Calculated properties

PET-OMat-S (machine-learned potential) gives In4Zn3MgAs4Se4 in #160 an elastic stiffness constant C44 of 20.32 GPa, a highest phonon frequency at q = 0 for the cell used in the calculation of 277.5 cm^-1, a formation energy referenced to the R3m phases of ZnInAsSe and MgInAsSe of 1.535 meV atom⁻¹, a ν_VRH of 0.294, a polycrystalline longitudinal elastic wave velocity v_l of 4.017 km/s and a transverse elastic wave velocity in the polycrystal of 2.171 km/s. r²SCAN predicts that KMnCl3 (potassium manganese chloride) in #127 (remark: not the ground state) has a computed bandgap energy of 2.4 eV. PBEsol+DMFT gives the (100) surface of MnAl3 in P42/mnm (9.3 Å film) a largest paramagnetic-state d-shell local moment at long times of 3.475 μ_B and an instantaneous d-shell moment (maximum over sites) of 3.615 μ_B. v2-sregTM predicts that a (11-20)-oriented surface of NiBaGe2 in #166 (slab thickness = 8.1 Å) has a DOS within ~0.2 eV of E_F of 0.660 states/eV per atom. PBEsol predicts that Ge(As) (site 4 of 4) in Al2Ga3PAs4 in #1 (on 1 of 12 sublattice sites) has an energy of substitution of 1.3 eV. HSE06 predicts that Cl(Se) (site 3 of 3) in a sheet of Zr2SSe3 (on 1 of 18 sublattice sites) (remark: doubtful: the k-mesh, or the interpolation on it, may be too coarse) has a vacuum work function of 5.1 eV. PBEsol gives Ir4ZrMg3 in #123 a DOS within ~0.4 eV of E_F of 0.416 states/eV per atom. r2SCAN+rVV10 predicts that a (0001)-oriented surface of Cu2Ni2Co in #164 (slab thickness = 10.2 Å) has a vacuum work function of 5.0 eV.